Computed values

C$_4$H$_4$O$_4$N$_2$ (P2$_1$/c, #14) was studied in r2SCAN and r2SCAN+rVV10, where its maximum polar LO phonon wavenumber equals 3229 cm-1.